{"formula": "monolayer NbOI2 in the NbOI2-type structure", "case": "at +4% strain along the metal-oxygen chain axis with the other axis held, in a form with no polar shift, on the polar form's lattice", "xc": "DFT (PBEsol)", "remark": "not checked against measurements", "E_rel (reference: polar structure) [meV per 8-atom cell]": 221.23}